Calculated properties

| crystal | symmetry | case | functional | remark | change in the rigid work of separation per Ir atom (from the pure crystal's) [eV] | peak traction (in rigid separation, estimated at r2SCAN's peak opening) [GPa] | relative change in the peak traction (from the pure crystal's, estimated at r2SCAN's peak opening) [%] |
|---|---|---|---|---|---|---|---|
| Al | Fm-3m | cleavage through a sheet of Ir on Al sites in the (111) plane, 3.63 Ir per nm² or 1 per 4 primitive cells of the plane, neutral cell, cut between atomic planes 2.30 Å apart | PBEsol on rescaled r2SCAN geometries | not checked against measurements | 0.69 | 15.6 | 28.4 |